Relaxed structures from a DFT study of O on As's site at the Ga core of the perfect 60° dislocation in GaAs (F-43m)

They can include metastable forms and reference structures, such as a clean host or a free molecule. Learned potentials proposed many of the starting structures, and made any amorphous part.

The defect in the dipole's cell (As287Ga288O, charge -1), relaxed in r2SCAN:
576
Lattice="18.9511 -19.7375 -0.8986 22.6495 19.7375 0.508 0 0 16.0337" pbc="T T T"
As 24.833 -0.407 -0.216
Ga 27.067 0.498 -0.209
As 23.028 -3.692 0.014
Ga 18.333 -2.881 -0.001
Ga 25.334 -2.836 0.021
Ga 23.186 -6.155 0.142
As 16.096 -3.759 0.084
As 20.638 -16.862 0.205
Ga 23.019 -16.024 0.203
As 23.188 -13.555 0.232
As 25.608 -10.263 0.23
Ga 20.927 -9.446 0.219
As 20.879 -6.984 0.161
As 27.959 -6.896 0.207
Ga 16.258 -6.203 0.22
As 30.338 -3.398 0.182
Ga 16.098 -16.041 0.264
As 16.269 -13.584 0.318
Ga 25.552 -12.757 0.251
Ga 18.574 -12.742 0.259
As 18.623 -10.284 0.262
Ga 27.952 -9.419 0.273
Ga 30.296 -5.955 0.275
Ga 14.046 -9.504 0.378
As 14.001 -7.076 0.383
Ga 11.641 -3.022 0.412
As 11.134 -0.647 0.382
O 30.362 3.004 0.433
As 11.759 -10.331 0.497
Ga 32.864 -2.697 0.479
Ga 9.471 -6.378 0.616
As 7.16 -7.063 0.723
As 9.467 -3.994 0.74
As 40.41 -0.436 0.658
Ga 35.829 0.445 0.695
As 33.403 -0.273 0.753
As 36.432 2.868 0.833
Ga 32.04 3.866 0.784
Ga 5.166 -2.862 0.873
Ga 34.395 6.988 0.941
Ga 1.184 0.439 1.044
As 32.073 6.274 1.019
As 5.703 -0.444 1.069
Ga 8.13 0.329 1.065
As 8.819 2.744 1.137
Ga 29.813 10.265 1.164
Ga 11.356 3.455 1.269
As 11.314 6.009 1.253
Ga 13.651 6.932 1.333
Ga 27.603 7.009 1.284
As 27.537 9.443 1.274
As 13.655 9.455 1.279
Ga 25.334 13.576 1.343
As 18.408 6.153 1.421
As 25.328 6.179 1.383
Ga 20.717 6.98 1.422
As 20.67 9.443 1.386
Ga 16.001 10.281 1.354
Ga 22.977 10.276 1.364
As 23.027 12.734 1.383
As 16.06 12.769 1.354
Ga 18.421 13.563 1.396
As 25.501 16.031 1.417
As 14.443 -0.545 1.548
As 16.257 2.836 1.473
As 23.247 2.864 1.538
Ga 18.563 3.686 1.51
Ga 25.5 3.736 1.499
As 18.612 16.026 1.452
Ga 20.986 16.864 1.462
Ga 16.673 0.385 1.673
As 21.364 -0.436 1.759
As 28.428 -0.107 1.766
Ga 23.624 0.42 1.75
As 19.52 -3.713 2.024
Ga 21.797 -2.876 1.987
Ga 30.001 1.856 2.034
As 26.652 -3.562 2.061
Ga 14.927 -2.935 2.07
Ga 28.997 -2.579 2.095
As 17.186 -16.886 2.248
Ga 19.525 -16.023 2.215
Ga 22.039 -12.725 2.236
As 22.1 -10.255 2.225
Ga 24.432 -9.425 2.222
As 17.419 -7.012 2.223
As 24.41 -6.941 2.159
Ga 19.697 -6.168 2.156
Ga 26.74 -6.064 2.182
As 19.708 -13.562 2.255
Ga 15.169 -12.724 2.331
As 29.118 -10.305 2.294
Ga 17.478 -9.458 2.269
As 31.473 -6.866 2.305
As 15.193 -10.292 2.367
Ga 12.86 -6.279 2.405
Ga 33.851 -6.097 2.449
As 12.745 -3.863 2.393
Ga 10.621 -9.553 2.528
As 33.997 -3.614 2.493
As 10.604 -7.148 2.589
Ga 36.431 -2.854 2.558
As 36.931 -0.422 2.671
Ga 39.32 0.419 2.667
Ga 32.219 0.851 2.674
Ga 6.073 -6.217 2.751
Ga 8.457 -3.1 2.787
Ga 35.36 3.821 2.812
As 6.156 -3.784 2.85
As 33.046 3.146 2.883
As 35.525 6.23 2.929
As 2.263 -0.42 3.039
As 9.045 -0.731 3.091
Ga 4.642 0.434 3.071
As 5.201 2.863 3.102
Ga 7.651 3.623 3.135
Ga 30.959 7.041 3.07
As 30.952 9.458 3.132
Ga 28.804 3.622 3.249
As 7.759 6.117 3.16
As 28.737 6.101 3.225
Ga 10.138 6.901 3.236
As 12.668 2.707 3.312
Ga 12.486 10.338 3.26
Ga 26.406 10.28 3.284
As 26.429 12.721 3.328
Ga 13.144 0.233 3.431
Ga 14.99 3.639 3.433
As 14.879 6.127 3.362
As 21.887 6.157 3.433
Ga 17.209 6.969 3.409
Ga 24.17 6.998 3.386
As 17.179 9.448 3.367
As 24.117 9.449 3.36
Ga 19.51 10.265 3.389
As 19.57 12.731 3.398
Ga 21.9 13.562 3.395
Ga 24.429 16.882 3.435
As 19.777 2.86 3.539
Ga 22.058 3.7 3.522
As 22.093 16.02 3.454
As 26.541 2.916 3.552
As 17.898 -0.444 3.726
Ga 20.16 0.411 3.724
Ga 27.034 0.506 3.685
As 24.82 -0.436 3.793
As 23.017 -3.707 4.02
Ga 18.335 -2.879 4.006
Ga 25.321 -2.858 4.022
Ga 23.179 -6.166 4.146
As 16.098 -3.754 4.092
As 20.639 -16.864 4.207
Ga 16.067 -16.041 4.244
Ga 23.019 -16.024 4.208
As 23.188 -13.555 4.239
As 25.608 -10.263 4.236
Ga 20.922 -9.452 4.225
As 20.873 -6.991 4.167
As 27.96 -6.893 4.21
Ga 16.263 -6.195 4.227
As 30.331 -3.388 4.178
As 16.26 -13.585 4.319
Ga 25.552 -12.757 4.257
Ga 18.567 -12.745 4.264
As 18.618 -10.288 4.267
Ga 27.953 -9.417 4.275
Ga 30.296 -5.949 4.269
Ga 14.061 -9.483 4.388
As 14.008 -7.06 4.393
Ga 11.641 -3.026 4.418
As 11.134 -0.651 4.391
As 11.778 -10.29 4.514
Ga 32.846 -2.671 4.473
Ga 9.47 -6.383 4.621
As 33.349 -0.223 4.617
Ga 35.798 0.462 4.646
As 7.16 -7.073 4.724
As 9.468 -3.998 4.746
As 40.411 -0.438 4.656
As 36.387 2.881 4.788
Ga 5.167 -2.863 4.88
Ga 1.185 0.436 5.047
Ga 32.086 3.97 4.998
Ga 34.428 7.041 4.962
As 5.705 -0.444 5.076
Ga 8.131 0.33 5.073
As 8.822 2.745 5.145
As 32.118 6.358 5.068
Ga 27.59 6.994 5.222
Ga 29.812 10.251 5.158
Ga 11.36 3.456 5.278
As 11.316 6.01 5.261
Ga 13.653 6.932 5.341
As 27.532 9.435 5.258
As 13.657 9.456 5.285
Ga 25.335 13.576 5.346
As 29.853 3.159 5.36
As 18.408 6.153 5.429
As 25.311 6.185 5.395
Ga 20.717 6.98 5.431
As 20.672 9.442 5.394
Ga 16.003 10.281 5.361
Ga 22.978 10.276 5.369
As 23.028 12.733 5.39
As 16.061 12.77 5.356
Ga 18.423 13.562 5.403
As 25.502 16.031 5.423
As 16.256 2.838 5.482
Ga 18.562 3.687 5.518
Ga 25.408 3.746 5.515
As 18.613 16.026 5.453
Ga 20.987 16.861 5.466
As 14.444 -0.541 5.557
As 23.183 2.856 5.568
Ga 16.675 0.387 5.682
As 21.363 -0.441 5.769
As 28.261 -0.342 5.78
Ga 23.622 0.42 5.755
As 19.518 -3.716 6.032
Ga 21.795 -2.881 5.995
As 26.605 -3.646 6.071
Ga 14.93 -2.928 6.078
Ga 28.948 -2.736 6.122
Ga 30.239 0.929 6.148
As 17.171 -16.882 6.231
Ga 19.516 -16.026 6.211
Ga 22.033 -12.734 6.242
As 22.09 -10.267 6.232
Ga 24.421 -9.447 6.231
As 17.418 -7.014 6.231
As 24.388 -6.972 6.167
Ga 19.696 -6.171 6.164
Ga 26.715 -6.122 6.193
As 19.702 -13.567 6.259
Ga 15.172 -12.733 6.342
As 29.117 -10.304 6.299
Ga 17.479 -9.461 6.277
As 31.472 -6.864 6.306
As 15.195 -10.297 6.375
Ga 12.868 -6.265 6.416
Ga 33.85 -6.094 6.446
As 12.748 -3.852 6.404
Ga 10.635 -9.522 6.543
As 34.003 -3.605 6.475
As 10.611 -7.123 6.602
Ga 36.437 -2.846 6.556
As 36.916 -0.41 6.634
Ga 39.312 0.422 6.654
Ga 6.075 -6.221 6.754
Ga 8.459 -3.101 6.793
Ga 32.551 0.709 6.777
Ga 35.445 3.783 6.847
As 6.157 -3.786 6.856
As 35.533 6.207 6.939
As 2.265 -0.422 7.044
As 33.162 3.072 6.95
As 9.044 -0.731 7.099
Ga 4.643 0.434 7.076
As 5.201 2.863 7.107
Ga 7.65 3.623 7.142
Ga 30.988 7.116 7.098
As 7.759 6.118 7.167
Ga 10.138 6.901 7.242
As 30.962 9.518 7.152
As 12.672 2.71 7.323
Ga 28.729 3.946 7.324
As 28.702 6.342 7.277
Ga 12.486 10.339 7.265
Ga 26.405 10.278 7.279
As 26.43 12.72 7.33
Ga 13.146 0.237 7.44
Ga 14.996 3.641 7.445
As 14.881 6.128 7.372
As 21.885 6.159 7.446
Ga 17.212 6.969 7.42
Ga 24.165 7.008 7.399
As 17.182 9.447 7.374
As 24.114 9.455 7.371
Ga 19.513 10.263 7.398
As 19.572 12.729 7.404
Ga 21.902 13.561 7.403
Ga 24.43 16.879 7.443
As 26.58 2.92 7.513
As 22.094 16.019 7.46
As 19.756 2.857 7.56
Ga 22.026 3.702 7.551
As 17.897 -0.445 7.735
Ga 20.159 0.409 7.733
Ga 27.044 0.499 7.745
As 24.821 -0.429 7.804
As 23.015 -3.705 8.03
Ga 18.335 -2.88 8.015
Ga 25.322 -2.865 8.031
As 16.098 -3.753 8.101
As 20.635 -16.863 8.207
Ga 23.016 -16.027 8.212
As 23.185 -13.558 8.246
As 25.605 -10.271 8.245
Ga 20.925 -9.451 8.235
As 20.873 -6.99 8.177
As 27.957 -6.912 8.221
Ga 16.266 -6.194 8.236
Ga 23.179 -6.168 8.156
As 30.335 -3.424 8.198
Ga 16.123 -16.038 8.263
As 16.274 -13.583 8.33
Ga 25.55 -12.762 8.265
Ga 18.576 -12.742 8.273
As 18.622 -10.285 8.277
Ga 27.951 -9.43 8.286
Ga 30.299 -5.976 8.284
Ga 14.067 -9.482 8.396
As 14.01 -7.059 8.402
Ga 11.643 -3.017 8.43
As 11.134 -0.642 8.399
As 11.784 -10.291 8.521
Ga 32.88 -2.739 8.491
Ga 9.473 -6.37 8.634
As 40.408 -0.433 8.649
As 7.161 -7.05 8.74
As 33.52 -0.327 8.722
Ga 35.918 0.44 8.686
As 9.469 -3.987 8.758
As 36.467 2.865 8.822
Ga 5.166 -2.863 8.885
Ga 1.183 0.437 9.048
Ga 32.143 3.963 8.989
Ga 34.442 7.039 8.966
As 5.701 -0.443 9.084
Ga 8.129 0.329 9.08
As 32.131 6.353 9.069
As 8.819 2.744 9.153
As 29.907 3.126 9.247
Ga 29.814 10.279 9.18
Ga 11.357 3.457 9.285
As 11.314 6.01 9.269
Ga 13.652 6.933 9.349
Ga 27.551 7.098 9.292
As 13.656 9.456 9.292
As 27.518 9.51 9.294
As 18.411 6.155 9.443
As 25.312 6.187 9.405
Ga 20.721 6.981 9.446
As 20.674 9.444 9.407
Ga 16.002 10.282 9.364
Ga 22.981 10.278 9.385
As 23.028 12.735 9.402
As 16.06 12.771 9.356
Ga 18.422 13.564 9.406
Ga 25.338 13.569 9.357
As 25.502 16.027 9.432
As 16.261 2.84 9.5
Ga 18.568 3.689 9.545
Ga 25.44 3.74 9.508
As 18.616 16.029 9.453
Ga 20.99 16.865 9.47
As 14.445 -0.539 9.565
As 23.207 2.86 9.571
Ga 16.676 0.389 9.693
As 21.364 -0.438 9.779
As 28.271 -0.352 9.808
Ga 23.623 0.42 9.77
As 19.519 -3.714 10.042
Ga 21.795 -2.879 10.005
As 26.605 -3.65 10.08
Ga 14.932 -2.927 10.088
Ga 28.952 -2.76 10.135
Ga 30.274 0.897 10.092
Ga 19.54 -16.025 10.225
As 22.091 -10.266 10.242
Ga 24.421 -9.448 10.239
As 17.42 -7.013 10.24
As 24.388 -6.972 10.177
Ga 19.698 -6.169 10.174
Ga 26.715 -6.128 10.202
As 17.21 -16.885 10.251
As 19.709 -13.565 10.27
Ga 22.037 -12.732 10.252
As 29.116 -10.312 10.311
Ga 17.483 -9.459 10.287
As 31.474 -6.88 10.321
Ga 15.182 -12.731 10.351
As 15.2 -10.296 10.384
Ga 12.87 -6.264 10.424
As 12.749 -3.851 10.412
Ga 10.64 -9.522 10.549
Ga 33.855 -6.124 10.461
As 34.02 -3.646 10.499
As 10.614 -7.123 10.61
Ga 36.454 -2.866 10.57
As 36.986 -0.438 10.674
Ga 39.358 0.418 10.676
Ga 6.071 -6.207 10.768
Ga 8.457 -3.095 10.805
Ga 32.589 0.714 10.766
As 6.154 -3.775 10.868
As 33.201 3.071 10.94
Ga 35.484 3.784 10.85
As 35.544 6.208 10.945
As 9.044 -0.727 11.109
As 2.254 -0.418 11.053
Ga 4.636 0.433 11.085
As 5.194 2.862 11.116
Ga 31.002 7.109 11.101
Ga 7.646 3.621 11.151
Ga 28.766 3.919 11.243
As 7.756 6.114 11.176
As 30.967 9.513 11.158
As 12.667 2.71 11.331
As 28.719 6.322 11.267
Ga 10.136 6.896 11.252
Ga 12.486 10.329 11.276
Ga 26.4 10.294 11.327
Ga 13.144 0.237 11.448
As 14.879 6.13 11.38
Ga 17.209 6.973 11.429
Ga 24.176 6.999 11.418
As 17.178 9.452 11.383
As 24.117 9.45 11.387
Ga 19.51 10.269 11.406
As 19.569 12.736 11.413
As 26.427 12.732 11.356
Ga 21.9 13.567 11.413
As 26.612 2.917 11.512
Ga 14.989 3.642 11.454
As 21.894 6.158 11.461
As 22.09 16.026 11.469
Ga 24.429 16.881 11.451
As 19.798 2.866 11.579
Ga 22.087 3.703 11.581
As 17.902 -0.44 11.743
Ga 20.164 0.415 11.745
As 24.827 -0.427 11.813
Ga 27.054 0.496 11.774
As 23.017 -3.703 12.039
Ga 18.338 -2.875 12.025
Ga 25.324 -2.863 12.043
As 16.101 -3.751 12.11
As 20.638 -16.862 12.228
Ga 23.018 -16.027 12.227
Ga 20.926 -9.449 12.244
As 20.873 -6.988 12.186
As 27.957 -6.911 12.231
Ga 16.268 -6.193 12.245
Ga 23.18 -6.165 12.166
As 30.339 -3.426 12.208
Ga 16.141 -16.038 12.271
As 16.277 -13.582 12.341
As 23.186 -13.558 12.257
Ga 25.551 -12.762 12.275
Ga 18.578 -12.741 12.283
As 18.622 -10.284 12.287
As 25.605 -10.27 12.255
Ga 27.952 -9.429 12.296
Ga 30.3 -5.979 12.295
Ga 14.069 -9.482 12.403
As 14.012 -7.059 12.41
Ga 11.642 -3.018 12.438
As 11.134 -0.643 12.409
As 11.787 -10.293 12.527
Ga 32.889 -2.75 12.496
Ga 9.473 -6.372 12.641
As 7.159 -7.05 12.745
As 40.412 -0.433 12.686
As 33.543 -0.345 12.706
Ga 35.935 0.433 12.69
As 9.468 -3.989 12.765
As 36.492 2.858 12.825
Ga 5.164 -2.86 12.899
Ga 32.172 3.948 12.966
Ga 34.444 7.036 12.97
As 5.699 -0.441 13.093
Ga 8.127 0.33 13.091
Ga 1.186 0.438 13.069
As 32.137 6.343 13.074
As 8.816 2.745 13.162
As 29.946 3.096 13.166
Ga 29.813 10.28 13.182
Ga 11.354 3.456 13.295
As 11.313 6.009 13.279
Ga 27.593 7.03 13.321
As 13.655 9.455 13.305
As 27.537 9.462 13.311
As 18.409 6.156 13.448
As 25.335 6.178 13.423
Ga 13.65 6.932 13.359
As 20.67 9.446 13.413
Ga 16.002 10.279 13.379
Ga 22.976 10.279 13.393
As 23.025 12.737 13.41
As 16.061 12.766 13.378
Ga 18.422 13.562 13.422
Ga 25.332 13.58 13.375
As 25.498 16.035 13.445
As 16.258 2.839 13.501
Ga 18.564 3.689 13.542
Ga 20.718 6.983 13.454
As 18.617 16.026 13.478
Ga 20.99 16.866 13.486
As 14.445 -0.54 13.573
As 23.302 2.876 13.606
Ga 25.573 3.74 13.577
Ga 16.675 0.389 13.7
As 21.373 -0.428 13.785
As 28.266 -0.342 13.83
Ga 23.634 0.428 13.781
Ga 21.801 -2.87 14.016
Ga 30.302 0.875 14.04
As 19.524 -3.71 14.051
As 26.607 -3.642 14.091
Ga 14.931 -2.928 14.096
Ga 28.953 -2.744 14.139
Ga 19.527 -16.026 14.243
Ga 24.422 -9.444 14.248
As 17.421 -7.012 14.25
As 24.39 -6.968 14.186
Ga 19.7 -6.165 14.184
Ga 26.716 -6.119 14.21
As 17.189 -16.883 14.279
As 19.707 -13.565 14.282
Ga 22.036 -12.732 14.262
As 22.092 -10.265 14.251
As 29.116 -10.305 14.322
Ga 17.481 -9.459 14.297
As 31.472 -6.868 14.337
Ga 15.178 -12.731 14.362
As 15.197 -10.297 14.393
Ga 12.87 -6.265 14.432
As 12.749 -3.852 14.42
Ga 33.852 -6.108 14.478
As 34.01 -3.626 14.526
Ga 10.642 -9.521 14.554
As 10.615 -7.123 14.617
Ga 36.442 -2.854 14.587
As 36.938 -0.421 14.718
Ga 39.326 0.421 14.701
Ga 32.595 0.679 14.735
Ga 6.072 -6.217 14.778
Ga 8.457 -3.1 14.813
Ga 35.507 3.782 14.848
As 6.155 -3.783 14.877
As 33.244 3.029 14.891
As 35.539 6.203 14.952
As 9.043 -0.73 15.117
As 2.262 -0.418 15.068
Ga 4.641 0.435 15.098
As 5.199 2.864 15.129
Ga 30.999 7.139 15.094
Ga 7.648 3.623 15.162
As 7.757 6.117 15.187
As 30.968 9.532 15.16
As 12.667 2.708 15.338
Ga 29.066 3.813 15.337
As 28.771 6.236 15.302
Ga 10.137 6.9 15.262
Ga 12.485 10.336 15.288
Ga 26.406 10.278 15.326
As 14.878 6.127 15.388
Ga 17.208 6.97 15.436
Ga 24.175 7 15.421
As 17.178 9.448 15.394
As 24.116 9.45 15.389
Ga 19.509 10.266 15.416
As 19.569 12.732 15.425
As 26.428 12.721 15.36
Ga 21.899 13.564 15.423
Ga 13.144 0.235 15.456
Ga 14.99 3.64 15.459
As 21.892 6.157 15.462
As 22.091 16.023 15.482
Ga 24.427 16.885 15.464
As 19.782 2.86 15.568
As 26.806 2.938 15.601
Ga 22.064 3.699 15.561
Ga 20.161 0.411 15.749
As 17.898 -0.445 15.75
